First-principles data

| Crystal | Theory | Remark | Result |
|---|---|---|---|
| Nb$_3$Rh/InP(100) contact | r²SCAN | - | interfacial energy γ -0.16 J/m2 |
| P-4m2 CdZnTe2(001) [zincblende (100)] on I-42d CuAlTe2(001), fit 2 | r²SCAN+rVV10 | - | interface separation work (W$_{sep}$) 1.70 J/m2; closest atomic contact across the interface 2.56 Å; interface dipole potential step 0.04 eV |
| ZrVSi/3C-SiC(100) contact | r²SCAN with HSE06 band edges | this method failed its lab check | electron barrier height 0.56 eV; hole barrier height 1.66 eV |
| cubic Ge(110)/cubic SiGe(110) heterojunction, fit 2 | r²SCAN+rVV10 | this method missed its lab check | VBO (Ge relative to SiGe) 0.31 eV; CBO (Ge relative to SiGe) -0.01 eV |
| F-43m AlAs(100) on R-3m Ba2NF(10-14) | r²SCAN+rVV10 with HSE06 band edges | - | VBO (AlAs relative to Ba$_2$NF) 0.81 eV; CBO (AlAs relative to Ba$_2$NF) 0.95 eV |
| film of cubic BaF$_2$(111) on InSe(0001) (P6$_3$/mmc) | r²SCAN+rVV10 | - | interface separation energy 0.22 J/m2; minimum distance across the interface d$_{min}$ 3.08 Å; interface dipole barrier -0.24 eV |
| interface between TiSi(111) and Si(001) | r²SCAN | an idealized interface; this method failed its lab check | Schottky barrier height for electrons 0.38 eV; Schottky barrier height to p-type material, φ$_{Bp}$ 0.40 eV |
| α-FeSi$_2$/N-terminated diamond(100) contact | r²SCAN with HSE06 band edges | this method failed its lab check | electron barrier height 2.83 eV; hole barrier height 2.47 eV |